Calculated properties

crystal; system; method; remark; quadrupole interaction constant C_Q of the ⁷¹Ga nucleus [MHz]; η (EFG)
non-crystalline InGaZnO4; "Ga atom (bonded to 4 O; 3.52 Å from the defect) at an O vacancy holding one H (charge +1; as H on metal; the missing O was bonded to 3 In and 1 Zn; nearest metals Zn at 1.9 Å, In at 2.0 Å, In at 2.4 Å, In at 2.4 Å and Ga at 3.5 Å)"; DFT (r2SCAN); "such values missed their lab check; a learned potential made the glass"; -9.8; 0.73